Cu<sub>3</sub>Be<sub>2</sub>B<sub>2</sub>S<sub>7</sub> (C2, monoclinic), NM calculation; DFT (PBE); mass density: 3.63 g/cm3; atomization energy per atom: 4.24 eV atom⁻¹; total DOS at the Fermi energy: 0.58 per eV per atom
Ti<sub>2</sub>FeGa<sub>8</sub> (P4/mmm, tetragonal); DFT (r2SCAN); mass density: 7.01 g/cm3; ΔE vs. competing phases: 43 meV atom⁻¹; atomization energy per atom: 3.62 eV atom⁻¹; total DOS at the Fermi energy: 0.38 per eV per atom
CaMoF<sub>6</sub> (Fm-3m, cubic); r²SCAN+U; largest site-resolved magnetic moment: 1.10 μB; saturation magnetisation μ_0M_s: 0.00 T; energy of the lowest non-ferromagnetic order relative to the ferromagnetic state: -1 meV per magnetic atom
Rb<sub>2</sub>LaSbSe<sub>4</sub> (Cm, monoclinic); DFT (r2SCAN); atomic volume: 33.0 A^3/atom